First-principles data

compound & space group & theory & remark & result \\
\hline
BiS$_{3}$Sb & Pnma & r2SCAN+rVV10 & - & ΔE$_{f}$ -0.38 eV per atom \\
Bi$_{2}$La$_{3}$Si & Cmcm & r²SCAN & - & ΔE$_{f}$ -1.04 eV per atom \\
PTi$_{6}$U & Pm-3 & r²SCAN & - & V/N 16.1 Å³ per atom \\
BiCa$_{2}$ & I4/mmm & HSE & - & computed band-gap energy 0.46 eV \\
Ir$_{2}$LaMgSi & P4/nmm & GGA-PBE & - & V/N 19.4 Å³ per atom \\
AgAs$_{2}$O$_{6}$ & C2/m & r²SCAN & - & magnetic moment per atom 0.00 Bohr magnetons per atom \\
As$_{2}$Bi$_{7}$Fe$_{2}$Na$_{8}$ & I4/mmm & r²SCAN & - & magnetic moment per atom 0.00 Bohr magnetons per atom \\
Li$_{3}$O$_{4}$Sb & Cmcm & r²SCAN & - & ΔE$_{f}$ -1.94 eV per atom \\
BiC$_{3}$Ni & R-3m & r2SCAN+rVV10 & - & ΔE$_{f}$ 0.09 eV per atom \\
FeMgMo$_{2}$O$_{8}$ & P2 & r2SCAN+U & - & V/N 11.2 Å³ per atom \\
LaPrFe2O6 & Pmc21 & r2SCAN+U & 4f moments left out & magnetic moment per atom 0.00 Bohr magnetons per atom \\
MnO$_{4}$V & P2$_{1}$/c & r2SCAN+U & - & ρ$_{calc}$ 4.91 g cm⁻³; E$_{hull}$ (compound itself excluded from the hull) 36 meV atom⁻¹; DOS at the Fermi level 0.01 per eV per atom \\